(1 0 0)-oriented Ba₄Ga₄SnSe₁₂ surface (P4̄2₁c), top layer Se, then Ga and BaSe | r2SCAN+rVV10 | occupied surface-state level above the bulk VBM: 0.20 eV | direction-averaged surface stress (tensile positive): 0.3 N/m
vysotskite (PdS) (P42/m), F on S's site | r2SCAN with HSE06 band edges | charge-state transition level (0/+1) referenced to the VBM: 0.83 eV | charge-state transition level (0/+1) under the CBM: 0.02 eV
(0 1 0)-oriented AgBSe₂ surface (C2/c), top layer 2 Se, then Ag, from the bulk band edges | r2SCAN+rVV10 | ionisation energy: 5.32 eV
beta-As₂Te₃, vacancy on the As sublattice, under the most favorable growth conditions for the defect | r2SCAN+rVV10 with HSE06 band edges | defect formation enthalpy with the Fermi energy at midgap: -0.08 eV
Sr₃GeO (Pnma), vacancy on the O sublattice, under the most favorable growth conditions for the defect | r2SCAN+rVV10 with HSE06 band edges (remark: further charges may be stable) | formation energy E_f of the defect with charge +2 for a Fermi level at the top of the valence band: 1.42 eV | formation energy E_f of the defect with charge +1 for a Fermi level at the top of the valence band: 0.49 eV | formation energy E_f of the defect with charge 0 for a Fermi level at the top of the valence band: 0.90 eV
LiBa₂ReN₄ (P2₁/m), K substitutional on Ba, crystallographic site 2e at (0.69, 0.25, 0.42), synthesis conditions most favoring the defect | r2SCAN with HSE06 band edges (remark: further charges may be stable) | defect formation enthalpy with the Fermi energy at midgap: 0.82 eV
PtSnS4 (P2/m) | HSE06 hybrid DFT | theoretical bandgap in the monolayer limit: 2.13 eV
(0 1 0)-oriented HfSiTe₄ surface (Cmc2₁), top layer Te, then Te and Te, from the bulk band edges | HSE06 hybrid DFT | E_vac − E_CBM: 3.92 eV
CsTaB2O6 (Pmn21), Si on B's site | DD-RSH-CAM | charge-state transition level (0/+1) referenced to the VBM: 4.53 eV | charge-state transition level (0/+1) under the CBM: 2.49 eV | charge-state transition level (-1/0) referenced to the VBM: 5.04 eV | charge-state transition level (-1/0) under the CBM: 1.98 eV
ordered In₀.₂Al₀.₈Sb (Imm2), vacancy on the Sb sublattice, at (0, 0.5, 0.22) on the 2b Wyckoff position | r2SCAN+rVV10 with HSE06 band edges (remark: further charges may be stable) | zero-phonon energy for electron capture at a centre of charge +1: 0.97 eV | E_rel (e⁻ capture at q = +1): 0.24 eV | mean phonon energy ħω for electron capture at q = +1: 18 meV | Huang–Rhys factor (lower bound) for electron capture in the +1 charge state: 13.3 | classical barrier for electron capture by multiphonon emission at a center of charge +1: 0.56 eV | free-to-bound emission peak (radiative electron capture, initial q = +1): 0.73 eV
24R-SiC (R3m), P on C's site, site 3a at 0 0 0.11 | r2SCAN with HSE06 band edges | charge-state transition level (0/+1) referenced to the VBM: 2.54 eV | charge-state transition level (0/+1) under the CBM: 0.06 eV [lab value: SiC (4H, P63mc): defect level below the conduction band 54 meV (for P, donor), defect level below the conduction band 60 meV, or 0.06 eV (for P, donor, hexagonal site)]
alpha-V2O5 (Pmmn), C on O's site, site 4e at 0.25 0.57 1.0 | r2SCAN+rVV10 with HSE06 band edges (remark: further charges may be stable) | unpaired-spin count for q = +4: 0.00 | unpaired-spin count for q = +2: 0.00 | unpaired-spin count for q = +1: 1
ZnS (P3m1), S/Zn site exchange, charge: 0 | r2SCAN meta-GGA (remark: ends as another defect, in which an exchanged atom lies far from the site that it was given) | close anti-site pair energy: 7.11 eV
Sr2RhTaO6 (I4/m), self-trapped electron | r2SCAN meta-GGA | EST: 0.18 eV | trap level below the conduction band edge: 0.96 eV | distortion energy E_dist: 0.78 eV
CsPO2S (P-1), (010) surface, ending in S over Cs, from the bulk band edges | r2SCAN+rVV10 | E_vac − E_CBM: 0.86 eV
C54 TiSi2 (Fddd), dilute La solute | r2SCAN meta-GGA (remark: it replaces Ti) | ΔH_sol at saturation: 5.33 eV | solute misfit volume: 26.0 Å³ per solute atom